Relaxed structures from a DFT study of an O dangling bond (backed by one Si) near the interface of SiO2 on 3C-SiC(001)

They can include metastable forms and reference structures, such as a clean host or a free molecule. Learned potentials proposed many of the starting structures, and made any amorphous part.

A periodic cell (C156H7O146Si230, charge -1), relaxed in HSE06:
539
Lattice="11.1075 11.1075 0 -11.1075 11.1075 0 -0.1106 0.0159 25.7535" pbc="T T T"
O -0.943 1.257 0.014
O 4.444 4.493 0.001
O -1.639 7.992 0.044
O -6.162 9.196 0.047
O 0.633 10.057 0.03
O -7.664 11.372 0.027
O 3.436 11.371 0.028
O -0.944 12.36 0.017
O -1.635 19.105 0.025
O 0.639 21.167 0.023
O 4.938 9.189 0.052
Si 0.573 4.37 0.514
Si 3.495 5.707 0.519
Si 0.574 15.478 0.502
Si 3.504 16.818 0.51
Si -3.213 4.887 0.575
Si -5.332 7.925 0.618
Si 5.758 7.915 0.626
Si -2.498 9.247 0.621
Si 8.577 9.242 0.572
Si -3.215 16.001 0.566
Si -8.395 12.664 0.689
Si 2.717 12.666 0.691
Si -1.724 2.439 0.842
Si 1.482 8.863 0.779
Si -0.12 11.215 0.846
Si 10.979 11.21 0.838
Si -4.442 12.11 0.78
Si 6.675 12.112 0.771
Si -1.725 13.549 0.84
Si 5.158 14.465 0.85
Si -0.879 17.96 0.839
Si 1.484 19.973 0.77
Si -0.873 6.848 0.858
Si -6.914 10.29 0.925
Si 4.193 10.289 0.921
Si -5.951 14.466 0.852
C 2.064 5.056 1.589
C -6.499 6.838 1.626
C 4.593 6.835 1.641
C 2.069 16.167 1.576
C -3.907 8.563 1.689
C 7.194 8.554 1.685
C -0.463 3.425 1.788
C -2.188 5.933 1.786
C 0.4 7.756 1.836
C -1.403 10.261 1.802
C 9.689 10.256 1.78
C -9.843 12.043 1.782
C 1.268 12.047 1.785
C -7.287 13.629 1.845
C 3.824 13.631 1.845
C -0.461 14.534 1.781
C -4.634 15.406 1.753
C 6.474 15.406 1.753
C -2.186 17.042 1.78
C 0.401 18.863 1.821
C -8.238 9.442 1.884
C 2.868 9.443 1.887
C -5.603 11.151 1.901
C 5.507 11.152 1.893
C -3.066 12.79 1.871
C 8.042 12.795 1.874
Si 2.916 3.836 2.815
Si -5.578 5.584 2.778
Si 5.525 5.584 2.78
Si 1.268 6.396 2.796
Si -3.074 7.248 2.814
Si -7.352 8.092 2.827
Si 3.751 8.091 2.833
Si 2.919 14.946 2.809
Si 1.267 17.507 2.785
Si -3.077 18.356 2.806
Si 0.413 2.188 2.877
Si -1.321 4.69 2.889
Si -0.51 8.997 2.907
Si -4.728 9.832 2.873
Si 6.379 9.827 2.865
Si -9.044 10.741 2.933
Si 2.067 10.742 2.935
Si -2.229 11.515 2.918
Si 8.876 11.51 2.909
Si 0.415 13.3 2.876
Si -3.859 14.125 2.911
Si 7.25 14.124 2.914
Si -1.32 15.801 2.882
Si -0.519 20.105 2.889
Si -6.453 12.404 2.97
Si 4.659 12.403 2.966
C -0.898 1.294 3.944
C 4.223 4.718 3.886
C -0.025 5.565 3.927
C -4.341 6.429 3.925
C 2.512 7.235 3.935
C -1.793 8.107 3.94
C -6.042 8.956 3.92
C 5.065 8.957 3.92
C -0.895 12.406 3.946
C 4.225 15.828 3.882
C -0.022 16.674 3.921
C -4.342 17.535 3.924
C 2.515 18.341 3.926
C -1.794 19.214 3.933
C 1.67 3.023 3.973
C -2.589 3.859 3.994
C 0.775 9.863 3.98
C -3.481 10.663 4.003
C 7.625 10.661 3.999
C -7.751 11.556 4.018
C 3.36 11.558 4.017
C -5.161 13.28 3.997
C 5.947 13.28 3.997
C 1.673 14.134 3.97
C -2.588 14.967 3.989
C 0.77 20.968 3.971
Si 0.812 4.295 5.043
Si -3.47 5.152 5.032
Si 3.375 5.978 5.016
Si -0.904 6.84 5.016
Si -5.188 7.696 5.026
Si 5.92 7.695 5.024
Si 1.651 8.544 5.019
Si -6.889 10.244 5.04
Si 4.22 10.244 5.04
Si -6.038 14.562 5.031
Si 5.07 14.562 5.029
Si 0.813 15.405 5.04
Si -3.471 16.26 5.028
Si 3.375 17.087 5.012
Si -0.904 17.948 5.01
Si 1.649 19.651 5.011
Si -1.744 2.569 5.052
Si -2.623 9.386 5.056
Si 8.484 9.384 5.051
Si -0.061 11.136 5.058
Si 11.044 11.133 5.054
Si -4.322 11.97 5.062
Si 6.786 11.968 5.06
Si -8.598 12.848 5.07
Si 2.511 12.85 5.068
Si -1.743 13.68 5.052
C -0.467 3.434 6.138
C 2.094 5.142 6.124
C -2.183 5.996 6.122
C -6.467 6.844 6.112
C 4.641 6.844 6.113
C 0.371 7.699 6.107
C -3.907 8.539 6.136
C 7.201 8.539 6.134
C -8.18 9.399 6.115
C 2.93 9.4 6.118
C -1.336 10.257 6.126
C 9.771 10.255 6.124
C -5.61 11.108 6.134
C 5.498 11.108 6.134
C -9.884 11.985 6.142
C 1.225 11.988 6.142
C -3.03 12.822 6.129
C 8.077 12.82 6.129
C -7.31 13.699 6.137
C 3.798 13.701 6.135
C -0.465 14.544 6.136
C -4.753 15.408 6.115
C 6.354 15.409 6.115
C 2.095 16.25 6.121
C -2.183 17.104 6.119
C 0.372 18.805 6.103
Si 0.377 2.152 7.231
Si 2.938 3.865 7.218
Si -1.331 4.715 7.216
Si 5.497 5.573 7.2
Si 1.23 6.424 7.2
Si -3.036 7.271 7.22
Si -7.327 8.124 7.202
Si 3.782 8.124 7.204
Si -0.472 8.981 7.203
Si -4.749 9.829 7.219
Si 6.359 9.828 7.218
Si -9.032 10.691 7.211
Si 2.077 10.693 7.212
Si -2.181 11.537 7.208
Si 8.926 11.535 7.208
Si -6.461 12.401 7.213
Si 4.647 12.401 7.213
Si 0.378 13.262 7.231
Si -3.892 14.115 7.192
Si 7.215 14.114 7.192
Si 2.938 14.973 7.216
Si -1.331 15.824 7.214
Si 5.496 16.68 7.2
Si 1.229 17.532 7.197
Si -3.036 18.378 7.218
Si -0.472 20.087 7.2
C -0.908 1.277 8.3
C 1.659 3.015 8.315
C -2.616 3.847 8.291
C 4.217 4.724 8.289
C -0.044 5.577 8.302
C -4.331 6.411 8.291
C 2.493 7.288 8.29
C -1.738 8.133 8.3
C -6.046 8.979 8.296
C 5.063 8.979 8.296
C 0.794 9.838 8.3
C -3.448 10.681 8.293
C 7.659 10.68 8.293
C -7.755 11.551 8.304
C 3.354 11.552 8.305
C -0.907 12.386 8.299
C -5.162 13.257 8.279
C 5.945 13.257 8.279
C 1.66 14.124 8.315
C -2.615 14.954 8.29
C 4.217 15.832 8.289
C -0.044 16.684 8.3
C -4.33 17.518 8.29
C 2.492 18.395 8.289
C -1.738 19.239 8.298
C 0.793 20.944 8.298
Si -1.762 2.554 9.377
Si 0.802 4.298 9.399
Si -3.478 5.126 9.369
Si 3.343 6.007 9.363
Si -0.884 6.862 9.399
Si -5.184 7.694 9.369
Si 5.925 7.693 9.369
Si 1.638 8.564 9.395
Si -2.579 9.414 9.393
Si 8.528 9.412 9.393
Si -6.902 10.263 9.381
Si 4.207 10.264 9.382
Si -0.064 11.108 9.402
Si 11.043 11.107 9.401
Si -4.293 11.973 9.357
Si 6.814 11.972 9.357
Si -8.602 12.841 9.401
Si 2.506 12.842 9.401
Si -1.761 13.663 9.377
Si -6.022 14.544 9.355
Si 5.085 14.544 9.355
Si 0.802 15.406 9.398
Si -3.478 16.233 9.369
Si 3.342 17.114 9.362
Si -0.884 17.969 9.398
Si 1.637 19.67 9.393
C -2.184 5.982 10.422
C -6.496 6.847 10.44
C 4.613 6.847 10.44
C -3.864 8.535 10.423
C 7.244 8.533 10.423
C -5.582 11.13 10.405
C 5.525 11.13 10.405
C -2.184 17.089 10.421
C -0.489 3.409 10.456
C 2.072 5.191 10.479
C 0.383 7.738 10.533
C -8.207 9.413 10.484
C 2.901 9.413 10.486
C -1.314 10.259 10.545
C 9.795 10.258 10.543
C -9.912 11.977 10.476
C 1.195 11.978 10.476
C -3.014 12.794 10.481
C 8.093 12.795 10.48
C -7.289 13.721 10.451
C 3.819 13.722 10.451
C -0.488 14.516 10.455
C -4.754 15.364 10.465
C 6.353 15.365 10.465
C 2.073 16.299 10.479
C 0.384 18.845 10.531
Si -4.723 9.832 11.446
Si 6.385 9.83 11.447
Si 2.953 3.921 11.527
Si -1.363 4.69 11.495
Si 5.473 5.569 11.505
Si -3.017 7.246 11.512
Si -7.347 8.115 11.546
Si 3.764 8.115 11.549
Si -6.414 12.415 11.485
Si 4.694 12.415 11.486
Si -3.876 14.06 11.55
Si 7.231 14.06 11.549
Si 2.953 15.029 11.528
Si -1.363 15.798 11.493
Si 5.471 16.676 11.505
Si -3.016 18.353 11.513
Si 0.355 2.15 11.577
Si 1.218 6.455 11.629
Si -9.056 10.722 11.563
Si 2.053 10.723 11.565
Si -2.167 11.542 11.648
Si 8.94 11.541 11.646
Si 0.357 13.258 11.577
Si 1.217 17.562 11.628
Si -0.464 8.993 11.689
Si -0.464 20.099 11.687
C 1.698 3.026 12.545
C -4.341 6.413 12.52
C -6.01 9.001 12.478
C 5.099 9.002 12.48
C -7.71 11.595 12.508
C 3.398 11.595 12.51
C 1.698 14.132 12.545
C -4.341 17.52 12.52
C -2.637 3.846 12.604
C -0.118 5.543 12.573
C -3.485 10.618 12.614
C 7.624 10.616 12.607
C -2.636 14.953 12.603
C -0.117 16.649 12.572
C 4.207 4.766 12.668
C -1.758 8.042 12.72
C -5.129 13.199 12.668
C 5.98 13.202 12.665
C 4.206 15.875 12.67
C -1.754 19.149 12.718
C -0.926 1.335 12.825
C 2.499 7.289 12.813
C 0.801 9.926 12.816
C -0.926 12.442 12.826
C 2.498 18.398 12.813
C 0.803 21.032 12.813
Si -5.125 7.757 13.52
Si 5.985 7.759 13.525
Si -6.865 10.287 13.489
Si 4.248 10.29 13.495
Si 0.782 4.267 13.571
Si -3.622 5.076 13.596
Si -8.437 12.932 13.579
Si 2.672 12.931 13.58
Si -6.022 14.54 13.637
Si 5.086 14.538 13.637
Si 0.784 15.374 13.569
Si -3.62 16.186 13.596
Si -2.748 9.277 13.731
Si 8.362 9.278 13.731
Si -4.481 11.733 13.714
Si 6.632 11.733 13.71
Si -1.681 2.803 13.833
Si -1.152 6.557 13.758
Si -1.678 13.913 13.828
Si -1.15 17.665 13.757
Si 3.616 6.137 13.881
Si 1.864 8.769 13.853
Si 3.612 17.248 13.881
Si 1.858 19.876 13.856
Si 0.201 0.276 13.954
Si 0.201 11.386 13.959
O -0.355 3.516 14.428
O -2.479 5.853 14.435
O -6.235 7.037 14.404
O 4.873 7.033 14.402
O -4.015 8.501 14.44
O 7.104 8.495 14.43
O -7.932 9.543 14.41
O 3.175 9.546 14.408
O -5.783 11.034 14.396
O 5.327 11.05 14.389
O -7.247 13.732 14.405
O 3.859 13.735 14.405
O -0.353 14.623 14.429
O -4.827 15.386 14.404
O 6.278 15.389 14.406
O -2.473 16.956 14.434
H 1.711 4.903 14.463
O -9.552 12.173 14.456
O 1.555 12.177 14.46
H 1.717 16.009 14.458
H -1.898 9.787 14.795
H 9.219 9.79 14.787
O 7.535 11.746 15.037
O -0.249 6.583 15.085
O -3.597 11.744 15.059
O -0.237 17.688 15.078
O -2.54 2.807 15.227
O -2.541 13.91 15.22
O 1.172 8.583 15.294
O 1.168 19.696 15.3
O 3.225 5.69 15.392
O 10.68 11.169 15.448
O 3.217 16.818 15.398
O -0.432 11.182 15.457
Si 0.46 7.482 16.203
Si -3.211 12.802 16.198
Si 7.905 12.787 16.197
Si 0.441 18.6 16.207
Si -0.534 0.752 16.924
Si 2.685 5.564 16.903
Si -0.545 11.871 16.933
O 2.076 15.187 16.942
Si 2.665 16.683 16.902
O 0.228 2.175 16.954
O 2.101 4.064 16.955
H -5.17 9.582 16.969
O -4.522 13.209 17.033
O 6.596 13.184 17.034
O 0.208 13.296 16.982
O 1.479 6.627 17.099
O -0.625 8.16 17.143
O 1.471 17.756 17.109
O -0.662 19.266 17.128
O -2.118 12.169 17.181
O 9.005 12.164 17.175
Si 1.183 3.099 17.854
O -5.127 9.57 17.925
Si 1.169 14.232 17.865
O -5.306 15.447 17.974
O 5.761 15.381 17.997
O 3.743 5.853 18.08
O -0.037 10.921 18.131
O 3.73 16.956 18.084
O -0.016 22.021 18.116
O -5.006 6.923 18.199
O 6.086 7.005 18.317
O -2.83 8.315 18.397
O 8.234 8.38 18.375
Si -4.997 13.927 18.409
Si 6.114 13.861 18.424
Si -1.311 7.866 18.57
O -8.937 13.158 18.59
O 2.159 13.199 18.608
Si -1.367 19.007 18.559
Si 5.248 5.693 18.672
Si -4.406 8.342 18.684
Si 5.238 16.753 18.651
O 0.323 4.063 18.829
O 0.318 15.217 18.829
O -1.253 6.277 18.881
O -1.304 17.41 18.881
Si 6.756 8.306 19.049
O 5.887 9.636 19.117
O -6.305 13.221 19.104
O 4.803 13.156 19.097
O -3.712 13.906 19.387
O 7.399 13.892 19.398
O -0.551 8.826 19.649
Si -0.468 10.457 19.626
O -0.551 19.939 19.627
Si -0.457 21.57 19.617
Si -0.545 5.085 19.725
Si -7.812 13.311 19.73
Si 3.309 13.284 19.732
Si -0.573 16.233 19.715
O -1.968 10.982 19.907
O 9.194 11.034 19.936
O 3.059 3.669 20.34
O -4.607 8.572 20.276
O -5.712 16.556 20.264
O 5.426 16.627 20.253
O 3.154 14.756 20.363
O -1.648 15.27 20.449
O -1.65 4.16 20.45
O 0.394 5.91 20.749
O 6.891 8.216 20.68
O -10.555 11.133 20.691
O 0.49 11.144 20.728
Si -2.925 14.321 20.738
O 0.364 17.065 20.741
Si -2.916 3.191 20.75
O 2.041 8.206 20.915
Si 6.006 9.654 20.95
O -4.413 11.125 20.899
O 6.755 11.159 20.898
O -8.198 12.295 20.935
O 2.884 12.272 20.918
O 2.057 19.34 20.895
O 4.365 9.582 21.087
O -6.765 9.705 21.119
Si -2.829 11.387 21.199
Si 8.3 11.385 21.237
Si -5.165 9.722 21.267
O 2.889 5.893 21.515
Si 1.535 6.769 21.478
O -2.529 12.947 21.506
O 8.614 12.961 21.543
O 2.867 17.004 21.469
Si 1.526 17.896 21.457
O -3.925 4.037 21.666
O -3.923 15.134 21.68
Si -5.219 16.072 21.723
Si 5.922 16.119 21.707
Si 3.177 4.348 21.792
Si 1.649 11.625 21.76
Si -9.463 11.657 21.754
Si 3.201 15.475 21.796
Si -8.065 9.118 21.867
Si 3.089 9.078 21.86
O -2.381 10.406 22.435
O -6.443 15.219 22.354
O 4.686 15.341 22.396
O 2.237 10.32 22.475
O -8.885 10.354 22.499
O 8.759 10.399 22.463
O -4.778 6.256 22.617
O 6.297 9.562 22.701
O -4.884 17.276 22.693
O -4.755 9.469 22.823
O 2.131 14.932 22.849
O 1.034 1.539 22.911
O 2.104 3.828 22.853
O 1.056 12.632 22.92
O 1.101 6.986 23.037
O 1.129 18.128 23.022
O 3.455 8.127 23.124
O -7.63 8.159 23.098
Si 7.763 9.408 23.31
O -2.885 7.807 23.362
Si -3.227 9.396 23.385
O -2.974 18.916 23.362
Si 1.453 2.792 23.875
Si -3.984 6.738 23.911
Si 1.473 13.895 23.87
Si -4.038 17.841 23.913
Si 2.358 7.346 23.994
Si 2.382 18.475 23.986
O 2.966 17.199 24.74
O 0.391 3.567 24.834
O 2.926 6.065 24.759
O 0.401 14.675 24.82
O -3.395 5.586 24.858
O -5.033 7.366 24.945
O 7.984 9.837 24.892
O -3.025 9.876 24.919
O -3.387 16.709 24.861
O 6.009 7.3 24.974
O -8.647 13.487 25.059
O 2.473 13.499 25.066
O 1.958 8.223 25.241
O 1.988 19.354 25.229
H -4.058 11.342 25.44
H 7.095 11.361 25.437
O -2.599 3.563 25.732
O -0.227 5.762 25.723
O -5.344 13.328 25.745
O 5.766 13.33 25.742
O -2.604 14.668 25.73
O 4.339 15.618 25.748
O -0.226 16.869 25.712
